DFT results

rev-vdW-DF2 gives the reaction Al(C2H5)3Cl* → Al(C2H5)3* + Cl* on Al/Cu-terminated η2-CuAl(001) (axes b < c < a) (remark: this method puts whole depositions too far uphill) a reaction energy for separately adsorbed reactants and products of -0.18 eV.